Q: What does LAK on r2SCAN geometries give for an O atom (bonded to 1 In and 2 Ga; 3.30 Å from the defect) at interstitial H (charge -1; as a hydroxyl; nearest metals Ga at 2.5 Å, Zn at 2.5 Å, Ga at 2.9 Å, Zn at 2.9 Å and Zn at 3.2 Å) in low-density amorphous structure of InGaZnO<sub>4</sub> at 4.75 grams per cubic centimetre (remark: such values missed their lab check; a learned potential made the glass; metals trap two of the electrons, and in HSE06 such forms are almost never as stable as charge +1; includes a lasting rearrangement of the glass)?
A: The nuclear quadrupole coupling constant C_Q of ¹⁷O is 5.85 MHz.

Q: What does HSE06 on r2SCAN geometries give for an O atom (bonded to 1 In and 3 Zn; 3.20 Å from the defect) at interstitial H (charge -1; as a hydroxyl; nearest metals Zn at 2.3 Å, Zn at 2.6 Å, Zn at 2.6 Å, Zn at 2.6 Å and Zn at 2.7 Å) in amorphous indium zinc oxide with an atomic In:Zn ratio of 1:2 (remark: such values missed their lab check; a learned potential made the glass; it may ionize in a larger cell; metals trap two of the electrons, and in HSE06 such forms are almost never as stable as charge +1; the sign means little, as η is near 1)?
A: The nuclear quadrupole coupling constant C_Q of ¹⁷O is -2.66 MHz.

Task: estimate the LAK on r2SCAN geometries result for an O atom (bonded to 2 In and 3 Zn; 3.37 Å from the defect) at an O vacancy holding two H (charge +2; as one H on metal and a hydroxyl; the missing O was bonded to 2 In and 1 Zn; nearest metals Zn at 1.9 Å, In at 2.0 Å, In at 2.3 Å, In at 3.2 Å and In at 3.4 Å) in amorphous indium zinc oxide with an atomic In:Zn ratio of 1:1 (remark: such values missed their lab check; a learned potential made the glass).
Answer: nuclear quadrupole coupling constant C_Q of ¹⁷O 1.16 MHz

Q: What does HSE06 on r2SCAN geometries give for an O atom (bonded to 2 In and 1 Ga; 3.19 Å from the defect) at interstitial H (charge -1; as H on metal; nearest metals In at 1.9 Å, In at 2.0 Å, Ga at 3.2 Å, Ga at 3.3 Å and In at 3.3 Å) in In-Ga-Zn oxide (amorphous, 2:1:1 metal atomic ratio) (remark: such values missed their lab check; a learned potential made the glass; usually not the lowest form at this charge)?
A: The nuclear quadrupole coupling constant C_Q of ¹⁷O is 6.20 MHz.

Q: What does HSE06 on r2SCAN geometries give for an O atom (neighbours Ga at 1.87 Å (which has 4 O), In at 2.13 Å (4 O), In at 2.16 Å (5 O); 2.76 Å from the defect) at an O vacancy (charge 0; the missing O was bonded to 1 In, 1 Ga and 2 Zn; nearest metals Ga at 1.7 Å, Zn at 1.9 Å, Zn at 2.0 Å, In at 2.9 Å and Ga at 3.2 Å) in In-Ga-Zn oxide (amorphous, 4:2:3 metal atomic ratio) (remark: such values missed their lab check; a learned potential made the glass; the sign means little, as η is near 1)?
A: The nuclear quadrupole coupling constant C_Q of ¹⁷O is 4.70 MHz and the EFG asymmetry parameter η is 0.98.

Q: What does LAK on r2SCAN geometries give for an O atom (bonded to 4 In at 2.12 to 2.22 Å) in In-Ga-Zn oxide (amorphous, 3:1:2 metal atomic ratio) (defect-free, quenched sample 7) (remark: such values missed their lab check; a learned potential made the glass)?
A: The nuclear quadrupole coupling constant C_Q of ¹⁷O is -1.86 MHz.

Q: What does LAK on r2SCAN geometries give for an O atom (bonded to 4 In; 2.65 Å from the defect) at an O vacancy holding two H (charge +2; as one H on metal and a hydroxyl; the missing O was bonded to 3 In and 1 Ga; nearest metals In at 2.2 Å, In at 2.2 Å, In at 2.3 Å, Ga at 2.4 Å and In at 3.1 Å) in amorphous In-Ga-Zn oxide (In:Ga:Zn = 4:1:1) (remark: such values missed their lab check; a learned potential made the glass)?
A: The nuclear quadrupole coupling constant C_Q of ¹⁷O is 2.77 MHz.

Q: What does r2SCAN with semicore states give for an O atom (bonded to 1 In and 2 Ga at 1.86 to 2.10 Å) in amorphous indium gallium oxide with an atomic In:Ga ratio of 1:1 (defect-free, quenched sample 3) (remark: such values missed their lab check; a learned potential made the glass)?
A: The nuclear quadrupole coupling constant C_Q of ¹⁷O is 4.64 MHz.

Task: estimate the LAK on r2SCAN geometries result for an O atom (bonded to 1 In and 2 Ga; 3.80 Å from the defect) at an O vacancy holding two H (charge +2; as one H on metal and a hydroxyl; the missing O was bonded to 1 Ga and 3 Zn; nearest metals Zn at 1.8 Å, Zn at 1.9 Å, Zn at 2.1 Å, Ga at 2.4 Å and In at 3.4 Å) in In-Ga-Zn oxide (amorphous, 1:2:1 metal atomic ratio) (remark: such values missed their lab check; a learned potential made the glass).
Answer: nuclear quadrupole coupling constant C_Q of ¹⁷O 4.99 MHz

Q: What does HSE06 on r2SCAN geometries give for an O atom (bonded to 2 In and 1 Zn at 1.97 to 2.15 Å) in In-Ga-Zn oxide (amorphous, 2:2:1 metal atomic ratio) (defect-free, quenched sample 5) (remark: such values missed their lab check; a learned potential made the glass)?
A: The nuclear quadrupole coupling constant C_Q of ¹⁷O is 5.92 MHz.

Task: estimate the HSE06 on r2SCAN geometries result for an O atom (bonded to 2 In and 1 Ga; 3.16 Å from the defect) at interstitial H (charge -1; as a hydroxyl; nearest metals Zn at 2.4 Å, In at 2.5 Å, In at 2.5 Å, In at 2.6 Å and In at 2.9 Å) in In-Ga-Zn oxide (amorphous, 2:3:1 metal atomic ratio) (remark: such values missed their lab check; a learned potential made the glass; metals trap two of the electrons, and in HSE06 such forms are almost never as stable as charge +1; includes a lasting rearrangement of the glass).
Answer: nuclear quadrupole coupling constant C_Q of ¹⁷O 6.25 MHz

Q: What does DFT (r2SCAN) give for an O atom (bonded to 2 Ga and 1 Zn at 1.84 to 1.96 Å) in amorphous gallium zinc oxide with an atomic Ga:Zn ratio of 1:2 (defect-free, quenched sample 1) (remark: such values missed their lab check; a learned potential made the glass)?
A: The nuclear quadrupole coupling constant C_Q of ¹⁷O is 4.77 MHz and the EFG asymmetry parameter η is 0.67.

Task: estimate the HSE06 on r2SCAN geometries result for an O atom (bonded to 1 In, 1 Ga and 2 Zn; 3.80 Å from the defect) at interstitial H (charge -1; as a hydroxyl; nearest metals In at 2.5 Å, In at 2.6 Å, In at 2.6 Å, In at 2.7 Å and Zn at 3.4 Å) in In-Ga-Zn oxide (amorphous, 5:1:3 metal atomic ratio) (remark: such values missed their lab check; a learned potential made the glass; it may ionize in a larger cell; metals trap two of the electrons, and in HSE06 such forms are almost never as stable as charge +1; includes a lasting rearrangement of the glass).
Answer: nuclear quadrupole coupling constant C_Q of ¹⁷O -2.07 MHz

Task: estimate the LAK on r2SCAN geometries result for an O atom (bonded to 3 In and 1 Ga; 2.51 Å from the defect) at interstitial H (charge -1; as H on metal; nearest metals Ga at 1.6 Å, Ga at 2.1 Å, Ga at 3.1 Å, In at 3.2 Å and In at 3.2 Å) in In-Ga-Zn oxide (amorphous, 3:1:1 metal atomic ratio) (remark: such values missed their lab check; a learned potential made the glass; usually not the lowest form at this charge; the sign means little, as η is near 1).
Answer: nuclear quadrupole coupling constant C_Q of ¹⁷O -1.52 MHz

Q: What does DFT (r2SCAN) give for an O atom (bonded to 1 In, 1 Ga and 1 Zn; 2.70 Å from the defect) at interstitial H (charge -1; as H on metal; nearest metals Zn at 1.7 Å, Zn at 1.7 Å, Zn at 2.4 Å, Zn at 3.1 Å and In at 3.1 Å) in In-Ga-Zn oxide (amorphous, 1:3:2 metal atomic ratio) (remark: such values missed their lab check; a learned potential made the glass; usually not the lowest form at this charge)?
A: The nuclear quadrupole coupling constant C_Q of ¹⁷O is 4.27 MHz and the EFG asymmetry parameter η is 0.74.

Task: estimate the DFT (r2SCAN) result for an O atom (bonded to 1 In, 1 Ga and 1 Zn; 3.58 Å from the defect) at an O vacancy (charge +2; the missing O was bonded to 3 In; nearest metals In at 2.5 Å, In at 2.5 Å, In at 2.5 Å, In at 3.3 Å and Zn at 3.4 Å) in amorphous In-Ga-Zn oxide (In:Ga:Zn = 2:1:2) (remark: such values missed their lab check; a learned potential made the glass; includes a lasting rearrangement of the glass).
Answer: nuclear quadrupole coupling constant C_Q of ¹⁷O -2.74 MHz and EFG asymmetry parameter η 0.88

Q: What does DFT (r2SCAN) give for an O atom (bonded to 3 In; 3.15 Å from the defect) at an O vacancy (charge +2; the missing O was bonded to 3 In; nearest metals In at 2.2 Å, In at 2.4 Å, In at 2.6 Å, In at 3.2 Å and In at 3.6 Å) in amorphous In<sub>2</sub>O<sub>3</sub> (a-In<sub>2</sub>O<sub>3</sub>) (remark: such values missed their lab check; a learned potential made the glass)?
A: The nuclear quadrupole coupling constant C_Q of ¹⁷O is 6.03 MHz and the EFG asymmetry parameter η is 0.51.

Q: What does HSE06 on r2SCAN geometries give for an O atom (bonded to 1 In, 1 Ga and 1 Zn; to 1 In, 1 Ga and 2 Zn without the defect; 1.88 Å from the defect) at interstitial H (charge -1; as a hydroxyl; nearest metals In at 2.5 Å, In at 2.6 Å, In at 2.8 Å, Zn at 2.8 Å and Ga at 3.0 Å) in In-Ga-Zn oxide (amorphous, 1:1:2 metal atomic ratio) (remark: such values missed their lab check; a learned potential made the glass; metals trap two of the electrons, and in HSE06 such forms are almost never as stable as charge +1; includes a lasting rearrangement of the glass)?
A: The nuclear quadrupole coupling constant C_Q of ¹⁷O is 3.72 MHz.

Task: estimate the DFT (r2SCAN) result for an O atom (bonded to 2 Ga and 1 Zn at 1.82 to 2.00 Å) in amorphous Ga-Zn oxide (Ga:Zn = 5:1) (defect-free, quenched sample 1) (remark: such values missed their lab check; a learned potential made the glass).
Answer: nuclear quadrupole coupling constant C_Q of ¹⁷O 5.45 MHz and EFG asymmetry parameter η 0.33

Q: What does LAK on r2SCAN geometries give for an O atom (bonded to 3 Ga; 2.49 Å from the defect) at an O vacancy holding one H (charge +1; as H on metal; the missing O was bonded to 4 Ga; nearest metals Ga at 1.8 Å, Ga at 2.0 Å, Ga at 2.2 Å, Ga at 2.2 Å and Ga at 3.3 Å) in amorphous indium gallium oxide with an atomic In:Ga ratio of 1:2 (remark: such values missed their lab check; a learned potential made the glass)?
A: The nuclear quadrupole coupling constant C_Q of ¹⁷O is 5.89 MHz.

Q: What does LAK on r2SCAN geometries give for an O atom (neighbours Ga at 1.89 Å (which has 4 O), Zn at 1.91 Å (4 O), In at 2.13 Å (5 O); 2.3 Å from the defect) at an O vacancy (charge +2; the missing O was bonded to 1 In, 1 Ga and 1 Zn; nearest metals In at 2.3 Å, Zn at 2.5 Å, Ga at 2.7 Å, In at 3.4 Å and In at 3.5 Å) in In-Ga-Zn oxide (amorphous, 1:1:4 metal atomic ratio) (remark: such values missed their lab check; a learned potential made the glass)?
A: The nuclear quadrupole coupling constant C_Q of ¹⁷O is 4.80 MHz and the EFG asymmetry parameter η is 0.69.

Task: estimate the LAK on r2SCAN geometries result for an O atom (bonded to 3 In; 3.48 Å from the defect) at an O vacancy holding one H (charge +1; as H on metal; the missing O was bonded to 2 In and 1 Ga; nearest metals Ga at 1.8 Å, In at 2.6 Å, In at 2.6 Å, Ga at 2.9 Å and In at 3.6 Å) in amorphous indium gallium oxide with an atomic In:Ga ratio of 3:1 (remark: such values missed their lab check; a learned potential made the glass).
Answer: nuclear quadrupole coupling constant C_Q of ¹⁷O 5.08 MHz

Task: estimate the HSE06 on r2SCAN geometries result for an O atom (bonded to 3 In and 1 Zn; 2.84 Å from the defect) at interstitial H (charge -1; as H on metal; nearest metals In at 1.9 Å, In at 2.3 Å, Zn at 2.6 Å, Zn at 2.9 Å and In at 3.2 Å) in amorphous In-Zn oxide (In:Zn = 5:1) (remark: such values missed their lab check; a learned potential made the glass; usually not the lowest form at this charge).
Answer: nuclear quadrupole coupling constant C_Q of ¹⁷O -2.71 MHz

Q: What does HSE06 on r2SCAN geometries give for an O atom (bonded to 4 Zn; 3.44 Å from the defect) at interstitial H (charge +1; as a hydroxyl; nearest metals Zn at 2.6 Å, Zn at 2.7 Å, Zn at 2.8 Å, Zn at 3.0 Å and Zn at 3.0 Å) in amorphous gallium zinc oxide with an atomic Ga:Zn ratio of 1:5 (remark: such values missed their lab check; a learned potential made the glass; includes a lasting rearrangement of the glass)?
A: The nuclear quadrupole coupling constant C_Q of ¹⁷O is -1.81 MHz.